Computed values

r2SCAN with spin–orbit coupling predicts that electrons in FeRuP4 in P2/m (remark: The undoped crystal's own electrons and holes change the coefficient by 10 μV/K or more up to 10¹⁹ per cm³ at 600 K and up to 10²⁰ at 900 K, and the second set's often at heavier doping and lower temperature too. Those values, of which some even have their sign reversed, hang on the gap, and on giving electrons and holes the same relaxation time. r2SCAN usually makes a gap too narrow. HSE06 gives these bands a gap of 1.11 eV) has a Seebeck coefficient at 900 K (doping 1e+18 per cm³) of 54 μV/K, a Seebeck coefficient at 900 K (doping 1e+19 per cm³) of -17 μV/K, a Seebeck coefficient at 900 K (doping 1e+20 per cm³) of -296 μV/K and a Seebeck coefficient at 900 K (doping 1e+21 per cm³) of -180 μV/K. HSE06 with spin–orbit coupling predicts that electrons in the conduction band of B1 NaH has a Seebeck coefficient at 900 K (doping 1e+18 per cm³) of -687 μV/K, a Seebeck coefficient at 900 K (doping 1e+19 per cm³) of -489 μV/K, a Seebeck coefficient at 900 K (doping 1e+20 per cm³) of -294 μV/K and a Seebeck coefficient at 900 K (doping 1e+21 per cm³) of -120 μV/K. HSE06 with spin–orbit coupling predicts that free holes in BiTeCl in P6₃mc, hexagonal has a Seebeck coefficient at 900 K (doping 1e+18 per cm³) of 351 μV/K, a Seebeck coefficient at 900 K (doping 1e+19 per cm³) of 361 μV/K, a Seebeck coefficient at 900 K (doping 1e+20 per cm³) of 190 μV/K and a Seebeck coefficient at 900 K (doping 1e+21 per cm³) of 97 μV/K. HSE06 with spin–orbit coupling predicts that holes in Sc2Ge2O7 in Fd-3m has a Seebeck coefficient at 900 K (doping 1e+18 per cm³) of 861 μV/K, a Seebeck coefficient at 900 K (doping 1e+19 per cm³) of 662 μV/K, a Seebeck coefficient at 900 K (doping 1e+20 per cm³) of 464 μV/K and a Seebeck coefficient at 900 K (doping 1e+21 per cm³) of 265 μV/K. HSE06 with spin–orbit coupling gives electrons in PtGeSeS2 in C2/m a Seebeck coefficient at 900 K (doping 1e+18 per cm³) of -538 μV/K, a Seebeck coefficient at 900 K (doping 1e+19 per cm³) of -343 μV/K, a Seebeck coefficient at 900 K (doping 1e+20 per cm³) of -173 μV/K and a Seebeck coefficient at 900 K (doping 1e+21 per cm³) of -96 μV/K. r2SCAN with spin–orbit coupling predicts that electrons in the conduction band of Sr₇Sn(BO₃)₆ in R3̄, rhombohedral has a Seebeck coefficient at 900 K (doping 1e+18 per cm³) of -580 μV/K, a Seebeck coefficient at 900 K (doping 1e+19 per cm³) of -383 μV/K, a Seebeck coefficient at 900 K (doping 1e+20 per cm³) of -194 μV/K and a Seebeck coefficient at 900 K (doping 1e+21 per cm³) of -40 μV/K. HSE06 with spin–orbit coupling gives free holes in Ba₅SrS₆ (barium strontium sulfide) in C2/m, monoclinic a Seebeck coefficient at 900 K (doping 1e+18 per cm³) of 784 μV/K, a Seebeck coefficient at 900 K (doping 1e+19 per cm³) of 585 μV/K, a Seebeck coefficient at 900 K (doping 1e+20 per cm³) of 388 μV/K and a Seebeck coefficient at 900 K (doping 1e+21 per cm³) of 201 μV/K. r2SCAN with spin–orbit coupling gives free holes in CsCu₂Cl₃ (cesium copper chloride) in Cmcm, orthorhombic (remark: The holes are so heavy that they may hop rather than move in bands, which the calculation assumes) a Seebeck coefficient at 900 K (doping 1e+18 per cm³) of 893 μV/K, a Seebeck coefficient at 900 K (doping 1e+19 per cm³) of 695 μV/K, a Seebeck coefficient at 900 K (doping 1e+20 per cm³) of 496 μV/K and a Seebeck coefficient at 900 K (doping 1e+21 per cm³) of 300 μV/K. r2SCAN with spin–orbit coupling gives free holes in BaZrTeO₆ in P3̄1c, trigonal a Seebeck coefficient at 900 K (doping 1e+18 per cm³) of 813 μV/K, a Seebeck coefficient at 900 K (doping 1e+19 per cm³) of 615 μV/K, a Seebeck coefficient at 900 K (doping 1e+20 per cm³) of 416 μV/K and a Seebeck coefficient at 900 K (doping 1e+21 per cm³) of 220 μV/K. r2SCAN with spin–orbit coupling gives holes in KNaThF6 in P-3 (remark: The holes are so heavy that they may hop rather than move in bands, which the calculation assumes) a Seebeck coefficient at 900 K (doping 1e+18 per cm³) of 880 μV/K, a Seebeck coefficient at 900 K (doping 1e+19 per cm³) of 681 μV/K, a Seebeck coefficient at 900 K (doping 1e+20 per cm³) of 483 μV/K and a Seebeck coefficient at 900 K (doping 1e+21 per cm³) of 283 μV/K. r2SCAN with spin–orbit coupling predicts that electrons in the conduction band of Bi(CO₃)F in P6̄2m, hexagonal has a Seebeck coefficient at 900 K (doping 1e+18 per cm³) of -716 μV/K, a Seebeck coefficient at 900 K (doping 1e+19 per cm³) of -518 μV/K, a Seebeck coefficient at 900 K (doping 1e+20 per cm³) of -323 μV/K and a Seebeck coefficient at 900 K (doping 1e+21 per cm³) of -147 μV/K. HSE06 with spin–orbit coupling predicts that holes in CaY2F8 in Fmm2 (remark: The holes are so heavy that they may hop rather than move in bands, which the calculation assumes) has a Seebeck coefficient at 900 K (doping 1e+18 per cm³) of 913 μV/K, a Seebeck coefficient at 900 K (doping 1e+19 per cm³) of 715 μV/K, a Seebeck coefficient at 900 K (doping 1e+20 per cm³) of 517 μV/K and a Seebeck coefficient at 900 K (doping 1e+21 per cm³) of 321 μV/K. r2SCAN with spin–orbit coupling gives free holes in Ag₃SiP₇ in P2₁/m, monoclinic (remark: The undoped crystal's own electrons and holes change the coefficient by 10 μV/K or more up to 10¹⁸ per cm³ at 600 K and up to 10¹⁹ at 900 K, and the second set's often at heavier doping and lower temperature too. Those values hang on the gap, and on giving electrons and holes the same relaxation time. r2SCAN usually makes a gap too narrow. HSE06 gives these bands a gap of 0.96 eV) a Seebeck coefficient at 900 K (doping 1e+18 per cm³) of 0 μV/K, a Seebeck coefficient at 900 K (doping 1e+19 per cm³) of 327 μV/K, a Seebeck coefficient at 900 K (doping 1e+20 per cm³) of 262 μV/K and a Seebeck coefficient at 900 K (doping 1e+21 per cm³) of 104 μV/K. r2SCAN with spin–orbit coupling predicts that free holes in Lu₂TiO₅ (lutetium titanium oxide) in Cmcm, orthorhombic has a Seebeck coefficient at 900 K (doping 1e+18 per cm³) of 770 μV/K, a Seebeck coefficient at 900 K (doping 1e+19 per cm³) of 572 μV/K, a Seebeck coefficient at 900 K (doping 1e+20 per cm³) of 374 μV/K and a Seebeck coefficient at 900 K (doping 1e+21 per cm³) of 181 μV/K. HSE06 with spin–orbit coupling gives free holes in KMgPO₄·H₂O in Pmn2₁, orthorhombic (remark: The holes are so heavy that they may hop rather than move in bands, which the calculation assumes) a Seebeck coefficient at 900 K (doping 1e+18 per cm³) of 938 μV/K, a Seebeck coefficient at 900 K (doping 1e+19 per cm³) of 740 μV/K, a Seebeck coefficient at 900 K (doping 1e+20 per cm³) of 542 μV/K and a Seebeck coefficient at 900 K (doping 1e+21 per cm³) of 343 μV/K. r2SCAN with spin–orbit coupling gives electrons in the conduction band of Mg₆Bi₂AsN in Fm3̄m, cubic (remark: The undoped crystal's own electrons and holes change the coefficient by 10 μV/K or more up to 10¹⁸ per cm³ at 900 K, and the second set's often at heavier doping and lower temperature too. Those values hang on the gap, and on giving electrons and holes the same relaxation time. r2SCAN usually makes a gap too narrow. HSE06 gives these bands a gap of 0.39 eV) a Seebeck coefficient at 900 K (doping 1e+18 per cm³) of -206 μV/K, a Seebeck coefficient at 900 K (doping 1e+19 per cm³) of -248 μV/K and a Seebeck coefficient at 900 K (doping 1e+20 per cm³) of -190 μV/K. r2SCAN with spin–orbit coupling gives electrons in the conduction band of Ca-Mg-Sn compound CaMgSn in Pnma, orthorhombic (remark: The undoped crystal's own electrons and holes change the coefficient by 10 μV/K or more up to 10²⁰ per cm³ at 300 K, up to 10²⁰ at 600 K and up to 10²⁰ at 900 K, and the second set's often at heavier doping and lower temperature too. Those values hang on the overlap, and on giving electrons and holes the same relaxation time. r2SCAN can close a real gap. HSE06 gives these bands no gap) a Seebeck coefficient at 900 K (doping 1e+18 per cm³) of -40 μV/K, a Seebeck coefficient at 900 K (doping 1e+19 per cm³) of -44 μV/K, a Seebeck coefficient at 900 K (doping 1e+20 per cm³) of -82 μV/K and a Seebeck coefficient at 900 K (doping 1e+21 per cm³) of -113 μV/K. HSE06 with spin–orbit coupling gives free holes in Sr₂PN₃ in Cmce, orthorhombic a Seebeck coefficient at 900 K (doping 1e+18 per cm³) of 712 μV/K, a Seebeck coefficient at 900 K (doping 1e+19 per cm³) of 514 μV/K, a Seebeck coefficient at 900 K (doping 1e+20 per cm³) of 319 μV/K and a Seebeck coefficient at 900 K (doping 1e+21 per cm³) of 142 μV/K. r2SCAN with spin–orbit coupling gives electrons in the conduction band of CaBi₃O₆ (calcium bismuth oxide) in R3̄, rhombohedral (remark: The undoped crystal's own electrons and holes change the coefficient by 10 μV/K or more up to 10²¹ per cm³ at 300 K, up to 10²¹ at 600 K and up to 10²¹ at 900 K, and the second set's often at heavier doping and lower temperature too. Those values, of which some even have their sign reversed, hang on the overlap, and on giving electrons and holes the same relaxation time. r2SCAN can close a real gap. HSE06 gives these bands no gap) a Seebeck coefficient at 900 K (doping 1e+18 per cm³) of 20 μV/K, a Seebeck coefficient at 900 K (doping 1e+19 per cm³) of 20 μV/K, a Seebeck coefficient at 900 K (doping 1e+20 per cm³) of 22 μV/K and a Seebeck coefficient at 900 K (doping 1e+21 per cm³) of 37 μV/K. r2SCAN with spin–orbit coupling gives electrons in K2NiF4-type Ca2SiO4 in I4/mmm a Seebeck coefficient at 900 K (doping 1e+18 per cm³) of -578 μV/K, a Seebeck coefficient at 900 K (doping 1e+19 per cm³) of -380 μV/K, a Seebeck coefficient at 900 K (doping 1e+20 per cm³) of -192 μV/K and a Seebeck coefficient at 900 K (doping 1e+21 per cm³) of -57 μV/K. HSE06 with spin–orbit coupling gives electrons in Mg2C3 in C2/m a Seebeck coefficient at 900 K (doping 1e+18 per cm³) of -656 μV/K, a Seebeck coefficient at 900 K (doping 1e+19 per cm³) of -459 μV/K, a Seebeck coefficient at 900 K (doping 1e+20 per cm³) of -272 μV/K and a Seebeck coefficient at 900 K (doping 1e+21 per cm³) of -124 μV/K. r2SCAN with spin–orbit coupling predicts that free holes in Cu₂CdSiSeS₃ in Cm, monoclinic (remark: The undoped crystal's own electrons and holes change the coefficient by 10 μV/K or more up to 10¹⁸ per cm³ at 900 K, and the second set's often at heavier doping and lower temperature too. Those values hang on the gap, and on giving electrons and holes the same relaxation time. r2SCAN usually makes a gap too narrow. HSE06 gives these bands a gap of 2.08 eV) has a Seebeck coefficient at 900 K (doping 1e+18 per cm³) of 796 μV/K, a Seebeck coefficient at 900 K (doping 1e+19 per cm³) of 613 μV/K, a Seebeck coefficient at 900 K (doping 1e+20 per cm³) of 416 μV/K and a Seebeck coefficient at 900 K (doping 1e+21 per cm³) of 224 μV/K. r2SCAN with spin–orbit coupling predicts that free holes in Ba₃Mg₂Cu₂P₄ (barium magnesium copper phosphide) in P3̄m1, trigonal (remark: The undoped crystal's own electrons and holes change the coefficient by 10 μV/K or more up to 10¹⁸ per cm³ at 300 K, up to 10¹⁹ at 600 K and up to 10²⁰ at 900 K, and the second set's often at heavier doping and lower temperature too. Those values hang on the gap, and on giving electrons and holes the same relaxation time. r2SCAN usually makes a gap too narrow. HSE06 gives these bands a gap of 0.72 eV) has a Seebeck coefficient at 900 K (doping 1e+18 per cm³) of 54 μV/K, a Seebeck coefficient at 900 K (doping 1e+19 per cm³) of 88 μV/K, a Seebeck coefficient at 900 K (doping 1e+20 per cm³) of 167 μV/K and a Seebeck coefficient at 900 K (doping 1e+21 per cm³) of 73 μV/K. r2SCAN with spin–orbit coupling predicts that electrons in TaNiP in Pnma (remark: The undoped crystal's own electrons and holes change the coefficient by 10 μV/K or more up to 10²⁰ per cm³ at 300 K, up to 10²¹ at 600 K and up to 10²¹ at 900 K, and the second set's often at heavier doping and lower temperature too. Those values, of which some even have their sign reversed, hang on the overlap, and on giving electrons and holes the same relaxation time. r2SCAN can close a real gap. HSE06 gives these bands no gap) has a Seebeck coefficient at 900 K (doping 1e+18 per cm³) of 5 μV/K, a Seebeck coefficient at 900 K (doping 1e+19 per cm³) of 4 μV/K, a Seebeck coefficient at 900 K (doping 1e+20 per cm³) of 0 μV/K and a Seebeck coefficient at 900 K (doping 1e+21 per cm³) of -38 μV/K. r2SCAN with spin–orbit coupling predicts that free holes in Mg(BH₄)₂ in P4₂nm, tetragonal has a Seebeck coefficient at 900 K (doping 1e+18 per cm³) of 856 μV/K, a Seebeck coefficient at 900 K (doping 1e+19 per cm³) of 658 μV/K, a Seebeck coefficient at 900 K (doping 1e+20 per cm³) of 459 μV/K and a Seebeck coefficient at 900 K (doping 1e+21 per cm³) of 260 μV/K. HSE06 with spin–orbit coupling predicts that electrons in the conduction band of GaAl₄P₅ (gallium aluminum phosphide) in Imm2, orthorhombic has a Seebeck coefficient at 900 K (doping 1e+18 per cm³) of -610 μV/K, a Seebeck coefficient at 900 K (doping 1e+19 per cm³) of -413 μV/K, a Seebeck coefficient at 900 K (doping 1e+20 per cm³) of -224 μV/K and a Seebeck coefficient at 900 K (doping 1e+21 per cm³) of -85 μV/K. HSE06 with spin–orbit coupling gives electrons in the conduction band of Hg₂ZnSe₃ (mercury zinc selenide) in Cc, monoclinic a Seebeck coefficient at 900 K (doping 1e+18 per cm³) of -231 μV/K and a Seebeck coefficient at 900 K (doping 1e+19 per cm³) of -126 μV/K. r2SCAN with spin–orbit coupling predicts that holes in glaserite-type K3Na(SeO4)2 in P-3m1 (remark: The holes are so heavy that they may hop rather than move in bands, which the calculation assumes) has a Seebeck coefficient at 900 K (doping 1e+18 per cm³) of 903 μV/K, a Seebeck coefficient at 900 K (doping 1e+19 per cm³) of 704 μV/K, a Seebeck coefficient at 900 K (doping 1e+20 per cm³) of 506 μV/K and a Seebeck coefficient at 900 K (doping 1e+21 per cm³) of 307 μV/K. r2SCAN with spin–orbit coupling gives free holes in Sb₂F₇ in P2₁/m, monoclinic a Seebeck coefficient at 900 K (doping 1e+18 per cm³) of 772 μV/K, a Seebeck coefficient at 900 K (doping 1e+19 per cm³) of 574 μV/K, a Seebeck coefficient at 900 K (doping 1e+20 per cm³) of 377 μV/K and a Seebeck coefficient at 900 K (doping 1e+21 per cm³) of 190 μV/K. r2SCAN with spin–orbit coupling gives holes in Mg2ZnMoO6 in R3 a Seebeck coefficient at 900 K (doping 1e+18 per cm³) of 804 μV/K, a Seebeck coefficient at 900 K (doping 1e+19 per cm³) of 606 μV/K, a Seebeck coefficient at 900 K (doping 1e+20 per cm³) of 407 μV/K and a Seebeck coefficient at 900 K (doping 1e+21 per cm³) of 211 μV/K. r2SCAN with spin–orbit coupling gives holes in CaLa2PtO6 in P21/c (remark: The holes are so heavy that they may hop rather than move in bands, which the calculation assumes) a Seebeck coefficient at 900 K (doping 1e+18 per cm³) of 822 μV/K, a Seebeck coefficient at 900 K (doping 1e+19 per cm³) of 623 μV/K, a Seebeck coefficient at 900 K (doping 1e+20 per cm³) of 425 μV/K and a Seebeck coefficient at 900 K (doping 1e+21 per cm³) of 225 μV/K. r2SCAN with spin–orbit coupling predicts that free holes in CaSO₄·2H₂O gypsum (remark: The holes are so heavy that they may hop rather than move in bands, which the calculation assumes) has a Seebeck coefficient at 900 K (doping 1e+18 per cm³) of 925 μV/K, a Seebeck coefficient at 900 K (doping 1e+19 per cm³) of 726 μV/K, a Seebeck coefficient at 900 K (doping 1e+20 per cm³) of 528 μV/K and a Seebeck coefficient at 900 K (doping 1e+21 per cm³) of 330 μV/K.